Calculated properties

Q: What does r2SCAN give for Sr3Ni2P3 [Cmcm]?
A: The heat of formation is -0.94 eV atom⁻¹.

Q: What does r2SCAN+rVV10 give for BaInBi2 [P4/mmm]?
A: The heat of formation is -0.55 eV atom⁻¹.

Task: estimate the r2SCAN+rVV10 result for Tl2ZrSe3 [P21/m].
Answer: heat of formation -1.05 eV atom⁻¹

Task: estimate the r2SCAN result for Ba2Mg12Zn5 [R-3m].
Answer: heat of formation -0.09 eV atom⁻¹